Simulation summary

crystal	symmetry	system	theory	remark	result
AlN	-	(V_{N} + B_{Al}) complex, total spin moment of 0 μB in the +1 charge state and 1 μB in the 0 charge state	HSE06	-	transition level ε(+1/0) measured from the VBM 4.64 eV; transition level ε(+1/0) measured down from the CBM 0.96 eV
tetragonal SrTiO3	I4/mcm	Pt on Ti's site, net spin 1 μB at charge +1 and 0 μB at charge 0	r2SCAN	depends on the cell's size; the host itself traps this carrier about as well; may include a distortion of the host itself; this method missed its lab check	transition level ε(+1/0) measured from the VBM 0.20 eV; transition level ε(+1/0) measured down from the CBM 2.10 eV
ordered Hf0.5Zr0.5O2	#7	(H_{i} + Ta_{Hf}) complex, total spin moment of 0 μB in the -2 charge state and 1 μB in the -3 charge state	HSE06	-	transition level ε(−2/−3) measured from the VBM 5.15 eV; transition level ε(−2/−3) measured down from the CBM 0.47 eV
rutile SnO2	P42/mnm	Ca on Sn's site, net spin 2 μB at charge 0 and 1 μB at charge -1	DD-r2SCAN	-	transition level ε(0/−1) measured from the VBM 1.56 eV; transition level ε(0/−1) measured down from the CBM 2.43 eV